DFT results

Compound; Space group; Case; Method; Remark; Result; measured
cubic Sc₆Al₂CO; Fm-3m; -; SevenNet-0 (machine-learned potential); without LO-TO splitting; highest optical phonon frequency at Γ 495 cm-1; -
YNaSTe; R3m; on the lattice of YInSTe; r2SCAN; -; "mean nearest-neighbour distance 2.988 Å; mean bond length between the Na site and its 7 nearest neighbours 3.444 Å"; -
PtAl7; Fm-3m; -; r2SCAN+SOC; -; volume 15 A^3/atom; -
orthorhombic VWRhPt; Pmmm; -; r2SCAN; -; volume 14 A^3/atom; -
monoclinic In₄SnGe₃Bi₄; Cm; -; PBEsol; doubtful: the cells may differ in a second way, such as a distortion that only some of them made, so their differences needn't come from the stated change; highest zone-center phonon frequency of the computed cell 114.5 cm-1; -
Rh2CuGa; Fm-3m; -; LDA; -; "D(E) averaged from about 0.2 eV below to about 0.2 eV above EF 0.966 states/eV per atom; average Fermi velocity 3.536 10⁵ m/s"; -
tetragonal CuIn₃Sb₂Te₂; P-4m2; -; PBEsol; -; volume 32 A^3/atom; -
FeIr5; Cmmm; -; HSE06; -; "D(E) averaged from about 0.4 eV below to about 0.4 eV above EF 0.621 states/eV per atom; largest on-site spin moment 3.667 μ_B"; -
CaMg3Se4; Cm; -3.6% uniaxial strain along [010]; vdW-DF-cx; -; "elastic strain energy 4.262 meV atom⁻¹; uniaxial stress (tension positive) -1.343 GPa"; -
tetragonal Cs₃RbS₂; P-4m2; -; PET-MAD-S 1.6 (machine-learned potential); -; bulk modulus B 16 GPa; -
rhombohedral MgZn₄Se₅; R3m; -; B3LYP+SOC; -; theoretical Eg 2.4 eV; -
trigonal HfSSe; P3m1; -; PET-OMAD-S+D3(BJ) (machine-learned potential); -; volume 21 A^3/atom; -
rhombohedral GaAlSe₃; R32; -; r2SCAN; -; volume 21 A^3/atom; -
Ni2GaGe; P63/mmc; -; PBEsol; -; theoretical Eg 0.0 eV; -
trigonal SrMg₂AsBi; P3m1; on the lattice of CaMg2AsBi; PBEsol; -; theoretical direct gap Eg,dir 0.741 eV; -
rhombohedral MgHg₃ZnTe₅; R3m; at 1.5 GPa; r2SCAN; -; volume 33 A^3/atom; -
K2AgNbO4; I-4; -; MVS; -; CBM effective mass 0.66 m_e; -
trigonal Mo₃S₂Se₄; P-3m1; -; PBEsol+DMFT; -; "largest persistent d-electron local moment in the paramagnet 0.146 μ_B; largest instantaneous d-electron local moment 1.790 μ_B; mass enhancement m*/m 1.112"; -
Li2MgC2O6; R-3m; -; PBEsol; without LO-TO splitting; highest optical phonon frequency at Γ 1467 cm-1; -
orthorhombic aluminium oxide; Pbcn; -; HSE06; -; theoretical direct gap Eg,dir 7.504 eV; Al2O3 (hR10, R-3c): band gap = 8.7 eV (ceramic, >99% purity)
cubic tantalum mononitride; Pm-3m; on the lattice of WN; r2SCAN; -; "D(E) averaged from about 0.2 eV below to about 0.2 eV above EF 0.646 states/eV per atom; intraband plasma frequency ωp (isotropic average) 5.367 eV; orientationally averaged ρλ figure of merit 7.625 10⁻¹⁶ Ω m²"; -
Pd3Ag; Pm-3m; -1.5% biaxial strain in the (001) plane; PBEsol; -; "D(E) averaged from about 0.2 eV below to about 0.2 eV above EF 1.021 states/eV per atom; elastic strain energy 3.836 meV atom⁻¹; mean in-plane normal stress in the tension-positive convention -2.814 GPa"; -
orthorhombic TaVN₂; Pmn2₁; -; PBEsol; -; volume 12 A^3/atom; -
PbCdSSe; P63mc; at 1 GPa; r2SCAN+rVV10; -; theoretical Eg 1.3 eV; -
tetragonal La₂NiPtBi₂; P-4m2; -; MACE-MPA-0 (machine-learned potential); -; "highest zone-center phonon frequency of the computed cell 134.0 cm-1; enthalpy of mixing ΔH_mix from the F-43m end members LaNiBi and LaPtBi 7.812 meV atom⁻¹"; -
tetragonal NbZnPt₂; P4/mmm; -; r2SCAN; -; enthalpy of formation -0.4 eV/atom; -
V5Mo; P-3m1; +2.4% biaxial strain in the (0001) plane; LDA; -; D(E) averaged from about 0.2 eV below to about 0.2 eV above EF 1.379 states/eV per atom; -
tetragonal Cr₂NiPtN; P4/mmm; -; rev-vdW-DF2; -; magnetization M 0.8 μB per atom; -
orthorhombic SrCuO₂; -; +3.6% shear strain between [010] and [001]; vdW-DF-cx; -; "D(E) averaged from about 0.2 eV below to about 0.2 eV above EF 0.174 states/eV per atom; elastic strain energy 4.329 meV atom⁻¹; shear stress component 2.702 GPa"; -
tetragonal FePt₂Sb; I4/mmm; on the lattice of FeRh2Sb; HSE12s; -; magnetization M 0.9 μB per atom; -
cubic Ni₄SnSiO₈; F-43m; -; PBEsol+SOC; -; magnetization M 0.6 μB per atom; -
Pb5SSeTe3; R3m; -; LDA; -; Debye temperature ΘD from the average sound velocity 205.7 K; -